{"compound": "WReCo2B2", "space_group": "#31", "method": "r²SCAN", "shear modulus [GPa]": 197.9, "Young's modulus [GPa]": 503}
{"compound": "Ga2Te3", "space_group": "#9", "method": "r²SCAN", "shear modulus [GPa]": 18, "Young's modulus [GPa]": 45}
{"compound": "CaBe2Si2", "space_group": "#139", "method": "r²SCAN", "shear modulus [GPa]": 33, "Young's modulus [GPa]": 88}
{"compound": "Mn2FeGeO7(OH)", "space_group": "#6", "method": "r²SCAN", "shear modulus [GPa]": 129, "Young's modulus [GPa]": 322}
{"compound": "Mn3CoPd2As3", "space_group": "Amm2", "method": "r²SCAN", "shear modulus [GPa]": 36, "Young's modulus [GPa]": 96.6}
{"compound": "CuBS2", "space_group": "#33", "method": "GGA-PBE", "shear modulus [GPa]": 65, "Young's modulus [GPa]": 164}
{"compound": "LaAgBiSb", "space_group": "#129", "method": "r²SCAN", "shear modulus [GPa]": 25, "Young's modulus [GPa]": 66}
{"compound": "TlRh2SbO6", "space_group": "#176", "method": "r2SCAN+rVV10", "shear modulus [GPa]": 31, "Young's modulus [GPa]": 80}
{"compound": "Sr6Sn2OF", "space_group": "Fm-3m", "method": "r²SCAN", "shear modulus [GPa]": 26, "Young's modulus [GPa]": 64}
{"compound": "VCrP", "space_group": "#189", "method": "r²SCAN", "shear modulus [GPa]": 121, "Young's modulus [GPa]": 303}
{"compound": "Re3O8", "space_group": "#10", "system": "no spin", "method": "GGA-PBE", "shear modulus [GPa]": 109, "Young's modulus [GPa]": 281}
{"compound": "Ni6Ge2Si", "space_group": "#189", "method": "GGA-PBE", "shear modulus [GPa]": 38.1, "Young's modulus [GPa]": 106}
{"compound": "KNaSe", "space_group": "Pnma", "method": "r²SCAN", "shear modulus [GPa]": 14.6, "Young's modulus [GPa]": 36}
{"compound": "SmNiO3", "space_group": "Pnma", "method": "GGA-PBE", "shear modulus [GPa]": 67, "Young's modulus [GPa]": 178}
{"compound": "Zr2O3S", "space_group": "P4/nmm", "method": "GGA-PBE", "shear modulus [GPa]": 96, "Young's modulus [GPa]": 247}
{"compound": "Ni2B6O11", "space_group": "P3121", "method": "r2SCAN+U", "shear modulus [GPa]": 149.8, "Young's modulus [GPa]": 367}